DFT results

According to r²SCAN, Li2LaSbSe4 in C2, no. 5 has a formation energy from the elements of -1.3 eV per atom. At the r2SCAN, from the optical spectrum level, TlNbS2 in P63/mmc, no. 194 shows a Drude plasma frequency of 3.98 eV. According to r²SCAN, Bi2CdS4 in C2/m, no. 12 (remark: without LO-TO splitting) has a highest Γ-point phonon frequency of 295 cm^-1. According to r²SCAN, Lu2YS4 in Cmmm has a magnetic moment of 0.0 μB per atom. According to r2SCAN+rVV10, MgRhSeCl3 in P21/m has a formation energy from the elements of -1.5 eV per atom. According to a learned potential, which relaxed it where DFT didn't, LaRhCuH in P-6m2, no. 187 has a volume of the structure optimised with an ML potential alone of 15.72 Å³ per atom, a formation energy after relaxation with a machine-learned potential only of -0.444 eV per atom and an energy above hull (E_hull) from relaxation with only a machine learning interatomic potential of 77 meV atom⁻¹. At the GGA-PBE level, CaYAu2 in Fm-3m, no. 225 shows a ρ of 9.24 g cm⁻³, a signed distance to the hull of all other phases (positive above) of 32 meV atom⁻¹, a cohesive energy of 3.87 eV per atom and an electronic DOS g(EF) of 0.72 per eV per atom. According to r2SCAN, averaged at 300 K, NaGeSbO5 in C2/c, no. 15 has an average hole effective mass of 3.20 m_0. According to r²SCAN, LaYIr2P2 in Imm2, no. 44 has a mean atomic volume of 20 Å³ per atom. At the r²SCAN level, Rb3Pb3BiO6 in R3, no. 146 shows a magnetic moment of 0.0 μB per atom. At the r²SCAN level, Ca2BeSiS in R-3m, no. 166 shows a magnetic moment of 0.0 μB per atom. According to r2SCAN+rVV10, Rb3BN2 in C2/c, no. 15 has a ρ of 3.89 g cm⁻³, a signed distance to the hull of all other phases (positive above) of 10 meV atom⁻¹ and a cohesive energy of 3.61 eV per atom. According to r²SCAN, Sr3Rh2Ge2 in I4/mmm has a ρ of 4.91 g cm⁻³, a cohesive energy of 4.07 eV per atom and an electronic DOS g(EF) of 0.47 per eV per atom. At the r2SCAN+D4 level, Cd2O(SO4) in C2/m shows a ρ of 4.66 g cm⁻³ and a signed distance to the hull of all other phases (positive above) of 52 meV atom⁻¹. At the r²SCAN level, TiP2S7 in Fdd2, no. 43 shows a ρ of 1.73 g cm⁻³, a signed distance to the hull of all other phases (positive above) of -3 meV atom⁻¹ and a cohesive energy of 3.85 eV per atom. At the r2SCAN+rVV10 level, Be10P2Se7 in P3m1, no. 156 shows a calculated EP at the smallest direct gap of 0.01 eV.